Calculated properties

formula, system, theory, closest Cl(ads)–Si(surf) contact [angstrom], closest Cl(ads)–Mo(surf) contact [angstrom]
"atomically adsorbed chlorine on PF3-covered Mo3Si(110) (Si-terminated, initial PF3 coverage 3.7/nm²)", 1.35 nm² surface supercell, rev-vdW-DF2, 2.24, 2.63